PET-OMat-S (machine-learned potential) predicts that Ru4CoNi3 in Imm2 has a cell volume per atom of 12.4 Å³/atom.
PET-MAD-S 1.6 (machine-learned potential) predicts that Sb2AsTe in C2/m (remark: doubtful) has a formation enthalpy of 0.06 eV atom⁻¹.
MS1 predicts that MoPt$_{5}$ in P4/mmm, #123 has a cell volume per atom of 14.8 Å³/atom.
HSE06 gives LiCu3 in Pm-3m a DOS within ~0.2 eV of E$_{F}$ of 0.275 states/eV per atom and a mean carrier speed at the Fermi energy of 10.60 10⁵ m/s.
PET-OMat-S+D3(BJ) (machine-learned potential) gives Mg2Al2Se5 in P-3m1 a cell volume per atom of 23.0 Å³/atom.
PBEsol predicts that Ta$_{2}$Nb$_{4}$As$_{3}$Bi$_{3}$ in Cm, #8 has a formation enthalpy of -0.14 eV atom⁻¹.
r2SCAN predicts that ordered Sr$_{0.5}$Ca$_{0.5}$P$_{2}$ in C2, #5 (remark: doubtful) has a formation enthalpy of -0.76 eV atom⁻¹.
r2SCAN gives ScTaPt$_{4}$Ga$_{2}$ in P-6m2, #187 a mass density of 14.30 g/cc, a mean distance to the closest neighbouring atom of 2.619 Å, an a of 4.248 Å, a c of 8.516 Å and a mean distance d$_{avg}$ of the 11 nearest atoms from the Pt site of 2.764 Å.
r²SCAN+D3(BJ) gives ordered VW$_{0.5}$Mo$_{0.5}$S$_{4}$ in Imm2, #44 a cell volume per atom of 17.7 Å³/atom.
HSE06 gives SrCrO$_{4}$ in Pnma, #62 a strong-absorption edge at α = 10 × 10⁴ cm⁻¹ of 4.150 eV, an optical reflectance for 589 nm light of 13.31 %, a refractive index at 589 nm of 2.149, an imaginary part of the refractive index at 589 nm of 0.000, a refractive index at 193 nm of 2.335 and an imaginary part of the refractive index at 193 nm of 1.171. As measured, SrCrO4 (P21/c) has a refractive index of 2.01.
SevenNet-0 (machine-learned potential) predicts that ordered Cd$_{0.2}$Zn$_{0.8}$O in I4/mmm, #139 (remark: without LO-TO splitting) has a maximum zone-center phonon frequency (no LO-TO splitting) of 495 cm^-1.
r2SCAN predicts that AlGaS$_{2}$Te in Pmm2, #25 has a cell volume per atom of 25.8 Å³/atom.
LDA predicts that VFe5Al4 in P4/mmm has a total magnetic moment per atom of 0.16 μB per atom.
PBEsol gives PbSnMgTe$_{3}$ in C2/m, #12 (C2-ordered, unlike-pair fraction 57%) a directional harmonic mean hole mass ⟨1/m$_{h}$*⟩⁻¹ of 0.127 m₀.
LDA predicts that 1T''-VTe2 in C2/m has a DOS within ~0.2 eV of E$_{F}$ of 0.607 states/eV per atom.
r2SCAN predicts that MgLa2TaO6 in R-3 (-2% biaxial strain in the (11-20) plane) has a DOS within ~0.2 eV of E$_{F}$ of 0.379 states/eV per atom, an energy difference ΔE with respect to the unstrained lattice of 9.813 meV/atom and a direction-averaged in-plane stress σ$_{ip}$ (positive for tension) of -6.335 GPa.